| crystal | space group | case | theory | formation energy [eV per atom] | experiment |
|---|---|---|---|---|---|
| HfN | P6$_3$/mmc | - | r2SCAN | -1.77 | HfN (cubic, Fm-3m): formation enthalpy = -373.6 kJ/mol (298 K) |
| Ti$_4$SiN$_2$ | P6$_3$/mmc | - | r2SCAN | -1.38 | - |
| Li3Cu2O4 | C2/m | - | r2SCAN | -1.43 | - |
| Zr$_4$MgC$_3$ | R$\bar{3}$m | - | r2SCAN | -0.80 | - |
| C | Immm | - | r2SCAN+rVV10 | 0.43 | C (diamond, Fd-3m): formation enthalpy = 1.897 kJ/mol (298 K, from graphite) |
| AlGeTe | R$\bar{3}$m | - | r2SCAN+rVV10 | -0.33 | - |
| Mg3In2S6 | R3 | - | r2SCAN+rVV10 | -1.21 | - |
| Pb$_6$SiO$_8$ | P6$_3$mc | - | r2SCAN | -1.61 | - |
| Al$_3$FeMn$_2$ | C2/m | no spin | r2SCAN | 0.04 | - |
| 6H-Ir$_2$Ba$_3$LiO$_9$ | - | no spin | r2SCAN | -1.97 | - |
| MgRh6Si3Sb | P-6m2 | - | r2SCAN | -0.72 | - |
| bcc Co | - | - | r2SCAN | -0.01 | Co (β, fcc, Fm-3m): formation enthalpy = 0.11 kcal/mol, or 0.00477 eV/atom (298 K, relative to α hexagonal Co) |
| InSn4Bi | C2/m | - | r2SCAN+rVV10 | 0.15 | - |
| V$_4$PbO$_9$ | P4/n | - | r2SCAN+U | -2.31 | - |
| Pd$_6$MnZr | P4/mmm | - | r2SCAN | -0.62 | - |
| Sc$_2$SiTe | R$\bar{3}$m | - | r2SCAN | -1.07 | - |